According to r2SCAN meta-GGA, CaCu5-type YFe₅ has a net magnetic moment of 2.0 μB per atom.
According to rev-vdW-DF2, PbBi4Te7 in P-3m1 has a net magnetic moment of 0.0 μB per atom.
At the r2SCAN+rVV10 level, TlMo₃Se₃ in #176 shows a net magnetic moment of 0.0 μB per atom.
At the r2SCAN+rVV10 level, NaTlO in #87 shows a net magnetic moment of 0.0 μB per atom.